First-principles data

| Crystal | Symmetry | System | Theory | Result |
|---|---|---|---|---|
| Pt₃Ge | C2/m, no. 12 | (010)-oriented surface, 11.7 Å thin film | DFT (LDA) | density of states N(E) averaged over approximately E_F ± 0.2 eV 0.608 states/eV per atom |
| InCsI₂ | P3̄m1, no. 164 | (101̄0)-oriented surface, 4.5 Å thin film | PET-OMAD-S (machine-learned potential) | surface energy γ 0.13 J/m^2 |